Computed values

r2SCAN+U gives rhombohedral NiZnO$_2$ (R$\bar{3}$m) a theoretical direct gap E$_g$^dir of 2.34 eV. HSE predicts that monoclinic Rh$_2$Na$_2$GeS$_6$ (C2/m) has a theoretical direct gap E$_g$^dir of 2.77 eV and a bandgap calculated with spin–orbit coupling (SOC) of 2.62 eV.